{"formula": "a shorted capacitor of wurtzite GaN (0001) between O-ended RuO2(101) electrodes", "case": "8 cation planes thick, rutile RuO2 strained to fit the film, single domain, at the interface that the polarization points toward", "xc": "r²SCAN+rVV10", "remark": "not checked against measurements; the electrode is strained by up to 5.2%; an electrode reconstructed; an interface reacted", "areal density of contacts from the film's Ga to the electrode's O [per nm²]": 8.6, "shortest length of contacts from the film's Ga to the electrode's O [Å]": 1.86, "mean length of contacts from the film's Ga to the electrode's O [Å]": 1.91, "areal density of contacts from the film's Ga to the electrode's Ru [per nm²]": 5.7, "shortest length of contacts from the film's Ga to the electrode's Ru [Å]": 2.63, "mean length of contacts from the film's Ga to the electrode's Ru [Å]": 2.78}